{"formula": "ABC-type thermal ALD of Ni on Ni(111) (A = NiCl2, B = O2, C = NH3)", "case": "doses: 10 Pa for 2 s then 100 Pa for 10 s then 100 Pa for 10 s, with 5 s purges", "xc": "a mean-field microkinetic model on r2SCAN+rVV10//rev-vdW-DF2 (worse than guessing on published processes)", "remark": "this model missed its lab check; growth may be false or begin too cold, as the functionals may put it too far downhill; saturation is unsure, as dense layers rebuild the surface; no growth of Ni, with solid NiO favoured", "net growth per cycle of nickel at a deposition temperature of 100 °C [atoms/nm²]": 0.00}
{"formula": "thermal ALD of NiSi on Ni/Si-terminated NiSi(010) (axes b < a < c) from Ni(CH2CHCH2)Cp, then SiH3Cl", "case": "doses: 10 Pa for 2 s then 100 Pa for 10 s, with 5 s purges", "xc": "a mean-field microkinetic model on rev-vdW-DF2 (worse than guessing on published processes)", "remark": "this model missed its lab check; growth from the precursor alone may be false; the precursor already loosens a ligand as it lands; the model has no sink for the precursor's carbon, so any that stays limits growth; some by-products' volatility is assumed; saturation is unsure, as dense layers rebuild the surface; no growth of NiSi, with solid SiC favoured; that may be false, as this functional puts deposition too far uphill; a gap in growth may be false, as a full layer can jam in the model", "net growth per cycle of nickel at a deposition temperature of 400 °C [atoms/nm²]": 0.00, "net growth per cycle of silicon at a deposition temperature of 400 °C [atoms/nm²]": 0.00}